monoclinic BaO2C2N2 (P21/m, No. 11) / DFT-PBE / density: 3.15 g/cm^3 / decomposition energy ΔEd (compound minus competing phases): 88 meV atom⁻¹ / cohesive energy of the solid: 6.08 eV atom⁻¹